Computed values

La2MgO4 (I4/mmm, No. 139)
functional: hybrid DFT (HSE06)
theoretical band-gap energy: 3.82 eV

Ga4Pd3Y (P4/mmm, No. 123)
functional: DFT (r2SCAN)
average Bader charge of Y: 1.81 e
average Bader charge of Pd: -1.10 e
average Bader charge of Ga: 0.37 e

Zr3Zn4Sn2 (C2/m)
functional: DFT (r2SCAN)
imaginary part of the dielectric constant due to interband transitions at 0.5 eV: 52
imaginary part of the dielectric constant due to interband transitions at 0.75 eV: 40
imaginary part of the dielectric constant due to interband transitions at 1 eV: 32
imaginary part of the dielectric constant due to interband transitions at 1.25 eV: 25
imaginary part of the dielectric constant due to interband transitions at 1.5 eV: 23
imaginary part of the dielectric constant due to interband transitions at 2 eV: 18

Co2Ga3RuZr3 (P-62m, No. 189)
functional: DFT (r2SCAN)
average Bader volume per Zr atom: 14.0 Å³
average Bader volume per Co atom: 17.2 Å³
average Bader volume per Ru atom: 19.2 Å³
average Bader volume per Ga atom: 16.0 Å³

Cs2TiSeS2 (Cmcm)
functional: r2SCAN+rVV10
electron DOS mass m_de: 3.2 m₀
conduction-band effective DOS at 300 K: 1.5e+20 cm^-3
gap to the next-higher conduction band: 0.64 eV
effective mass (holes): 0.86 m₀
hole density-of-states effective mass: 2.1 m₀
N_V (300 K): 7.8e+19 cm^-3

AgF6K2Pb (P21/c, No. 14)
functional: DFT (r2SCAN)
6p orbital population per Pb atom (occupied states): 0.7
normalized first moment of the occupied Pb 6p projected density of states about E_F: -4.86 eV
2p orbital population per F atom (occupied states): 5.7
normalized first moment of the occupied F 2p projected density of states about E_F: -3.90 eV

Pd5Y2Zn5 (Pmmm, No. 47)
functional: DFT (r2SCAN)
C_abs/V of a small sphere in water (400–700 nm): 26 μm²/μm³
C_abs/V of a small sphere in water (700–1350 nm): 4.3 μm²/μm³

Y4Co2Ga5 (P2/m)
functional: DFT (r2SCAN)
free-carrier plasma frequency: 2.95 eV
rms band velocity at the Fermi level: 3.45 ×10⁵ m/s
bulk resistivity × electron mean free path: 22.2 ×10⁻¹⁶ Ω m²
minimum plasma frequency: 1.92 eV
max. plasma freq.: 4.16 eV
ρλ along the most favorable axis: 12.3 ×10⁻¹⁶ Ω m²

Cl5InMnSn (C2/c, No. 15)
functional: r2SCAN+U+rVV10 shifted to the HSE06 gap
static index of refraction (electronic only): 1.97
electronic part of the relative permittivity (ε_el): 3.88
589 nm refractive index: 2.05
Δn(λ → ∞): 0.048
birefringence at a wavelength of 589 nm: 0.052
V_d: 17

Br8KLiNp2 (P-1, No. 2)
functional: r2SCAN+U
3p orbital population per K atom (occupied states): 6.0
VBM-referenced center of mass of the occupied K 3p partial DOS: -12.84 eV
6d orbital population per Np atom (occupied states): 1.7
5f orbital population per Np atom (occupied states): 4.2
VBM-referenced center of mass of the occupied Np 5f partial DOS: -0.51 eV
4p orbital population per Br atom (occupied states): 5.4

beta-MoGe2 (I4/mmm)
functional: DFT (r2SCAN)
average Bader charge of Mo: 0.37 e
average Bader charge of Ge: -0.19 e

Ag3CrO6 (Cmc21, No. 36)
functional: DFT (r2SCAN)
elastic modulus c11: 102 GPa
elastic modulus c12: 46.7 GPa
elastic modulus c13: 35.0 GPa
elastic modulus c22: 61.4 GPa
elastic modulus c23: 27.4 GPa
elastic modulus c33: 94.7 GPa

CuCdCl4·4H2O (P-1, No. 2)
functional: r2SCAN+U+rVV10
enthalpy of formation: -1.09 eV atom⁻¹

CuYZr (P4/nmm, No. 129)
functional: DFT (r2SCAN)
enthalpy of formation: -0.10 eV atom⁻¹

huntite-type B4Ga3NdO12
functional: hybrid DFT (HSE06)
remark: 4f levels left out
theoretical direct band gap: 6.84 eV

BaCu2O10PtSr2Y2 (Cm, No. 8)
functional: DFT (r2SCAN)
K/μ: 2.24
compressional wave velocity: 5.30 km/s
transverse speed of sound: 2.80 km/s
mean sound velocity v_m: 3.13 km/s
θ_Debye: 389 K
theoretical minimum κ_L: 1.1 W/m-K